Computed values

Within PET-OMAD-S+D3(BJ) (machine-learned potential), the zinc indium sulfide Zn₂In₂S₅ (space group R3m) is found to have a formation energy per atom of -0.70 eV per atom.

Mn₂FeAl₃ intermetallic (space group P4/mmm) was studied in DFT-HSE06 (remark: doubtful: it includes the strain energy of another functional's geometry), where its formation energy per atom equals 0.07 eV per atom.

Within r2SCAN+rVV10, Ca4Tl4S4BrCl3 (space group R3m) is found to have a formation energy per atom of -1.82 eV per atom.

La₈Ag₂Al intermetallic (space group C2/m) was studied in OFR2 (remark: doubtful: it includes the strain energy of another functional's geometry), where its formation energy per atom equals -0.15 eV per atom.

Within PET-OMat-S+D3(BJ) (machine-learned potential), P₈Se₁₁S (space group P1) (remark: doubtful: it relaxed to a cell whose proportions differ from the given one's by over 8%) is found to have a formation energy per atom of -0.04 eV per atom.

Within DFT-PBEsol, AlAsO₄ (space group Cmmm) is found to have a formation energy per atom of -2.05 eV per atom. Measurements on AlAsO4 (P3121) find a formation enthalpy of -1431.1 kJ/mol, or -2.4721 eV/atom (298.15 K).

Within rev-vdW-DF2, Pd₃Sn intermetallic (space group I4/mmm) (remark: doubtful: it includes the strain energy of another functional's geometry) is found to have a formation energy per atom of -0.50 eV per atom.

Mg6AuZn (space group I4/mmm) was studied in DFT-PBEsol, where its formation energy per atom equals -0.17 eV per atom.

Bi₄Ca₄O₈ICl₃ (space group Cm) was studied in DFT-PBEsol, where its formation energy per atom equals -2.05 eV per atom.

Within DFT-PBEsol, RuCuAl₃ intermetallic (space group I4mm) is found to have a formation energy per atom of -0.42 eV per atom.

BiCaTe₂Br (space group C2/m) was studied in PET-OMat-S+D3(BJ) (machine-learned potential), where its formation energy per atom equals -1.05 eV per atom.

Within DFT-HSE06, BaLi₂SiSTe₃ (space group Cm) (remark: doubtful: it includes the strain energy of another functional's geometry) is found to have a formation energy per atom of -1.13 eV per atom.

Within MS0, Ga₃Al₂Sb₃Se₃ (space group Pmm2) (remark: doubtful: it includes the strain energy of another functional's geometry) is found to have a formation energy per atom of -0.38 eV per atom.

Within DFT-PBEsol, Cu₂GeTeSe₂ (space group Cmc2₁) is found to have a formation energy per atom of -0.16 eV per atom.

CsPSSe₂ (space group Immm) was studied in DFT-PBEsol, where its formation energy per atom equals -0.60 eV per atom.

Ir4Bi4Te3S (space group R3) was studied in DFT-PBEsol, where its formation energy per atom equals -0.22 eV per atom.